compound, system, functional, remark, result
bare (0001)-oriented β-Si₃N₄ surface, "F atom (bonded to Si, and to Si of the surface; one of 2 alike) of intact adsorbed SiF4, coverage 0.67 per nm²", r2SCAN ΔSCF on r2SCAN+rVV10 geometries, "not checked against measurements; the surface is metastable, as it has a lower form; partly dissociated, with a bond stretched by over 18%; at best metastable, as a reacted form is lower", core-level F 1s binding-energy shift (relative to F bonded to Si in gaseous SiF4) -1.00 eV; initial-state part of the F 1s shift (relative to F bonded to Si in gaseous SiF4) 1.52 eV; final-state (screening) part of the F 1s shift (relative to F bonded to Si in gaseous SiF4) -2.52 eV
(101) facet of SiO₂ in the α-cristobalite phase capped with 4.9 F per nm², "F atom (in CF2; bonded to C; one of 2 alike) of reacted CF2 (turned into CF3 (with F from the slab, on Si)), coverage 0.61 per nm²", r2SCAN ΔSCF on r2SCAN+rVV10 geometries, not checked against measurements; other products may be lower, core-level F 1s binding-energy shift (relative to F bonded to C in gaseous CF2) -1.82 eV; initial-state part of the F 1s shift (relative to F bonded to C in gaseous CF2) -0.78 eV; final-state (screening) part of the F 1s shift (relative to F bonded to C in gaseous CF2) -1.04 eV